Simulation summary

When the MgRu$_2$Sn$_2$ (100) surface in P4/mbm, tetragonal (film thickness 7.4 Å) is calculated with PBEsol, the E$_{surf}$ is 1.96 J/m^2.
When CsI4 in P21/c is calculated with HSE06, the theoretical minimum direct energy gap is 2.690 eV.
When a Zr atom occupying a W lattice site in Nb$_5$WC$_3$ in P3m1, trigonal (1 out of 4) is calculated with vdW-DF, the density of states N(E) averaged over approximately E$_F$ ± 0.4 eV is 0.489 states/eV per atom.
When the neutral O self-interstitial in Y$_2$ZnMnO$_6$ in C2/m, monoclinic (40-atom supercell) is calculated with optB86b-vdW+U, the total magnetic moment per cell is 14 μ_B and the maximum local spin moment is 3.041 μ_B.
We ran HISS on Yb$_3$Co in Pnma, orthorhombic and found that its density of states N(E) averaged over approximately E$_F$ ± 0.4 eV is 0.425 states/eV per atom.
When Ta$_2$NbW$_2$Mo$_4$ in C2/m, monoclinic is calculated with PBEsol, the average distance from W to its 14 nearest neighbors is 2.936 Å.
We ran PBEsol on Ag$_2$CdSiS$_2$Se$_2$ in Fmm2, orthorhombic and found that its atomic volume is 23.2 Å^3/atom.
We ran M06-SX on Cs$_2$CuMnI$_3$Cl$_3$ in Fmm2, orthorhombic and found that its theoretical energy gap is 1.23 eV.
We ran PBEsol on Cs$_4$IrSO$_3$ in Cm, monoclinic (remark: doubtful: the cell and its end members may not have kept one structure) and found that its excess enthalpy over a mechanical mixture of C2/m Cs$_4$IrO$_4$ and C2/m Cs$_4$IrS$_4$ is 5.718 meV per atom.
We ran HSE06 on the CaMgS$_2$ (001) surface in Cmcm, orthorhombic (film thickness 16.4 Å) and found that its theoretical energy gap is 4.11 eV.
We ran HSE06 on the CaO$_2$ (100) surface in Pna2$_1$, orthorhombic (film thickness 3.5 Å) and found that its theoretical energy gap is 4.62 eV.
When a Si atom occupying a Sb lattice site (next to 1 Al, 1 Ga and 2 In) in InGaAlSb$_3$ in Cm, monoclinic (1 out of 18) is calculated with optB88-vdW, the theoretical energy of the lowest unoccupied state relative to the highest occupied state is 0.000 eV and the theoretical maximum gap around the Fermi energy is 0.279 eV.